| Formula | System | Theory | Remark | Result |
|---|---|---|---|---|
| gas-phase dissociative electron attachment e⁻ + GeHEt2 → GeEt2 + H⁻ | - | ωB97M-V//ωB97X-D3(BJ) | not checked against measurements | thermochemical threshold energy at 0 K 1.50 eV |
| C interstitial at the asymmetric Σ75 (3 -4 0)/(2 -11 10) grain boundary in fcc Ir (misorientation 52.2°) | number 3 of 160 candidate sites, most stable first, ranked by a machine-learned force field, solute areal density 0.9 nm⁻² | LAK + Landauer transport | the same calculation in r2SCAN missed its lab check on pure metals' clean boundaries | specific resistance added to the clean boundary's 0.002 fΩ m²; specific resistance 0.617 fΩ m²; mean electron reflection probability (incident from the (3 -4 0) grain) 55.5 %; mean electron reflection probability (incident from the (2 -11 10) grain) 54.8 %; Landauer conductance per area 0.8929 ×10¹⁵ S/m² |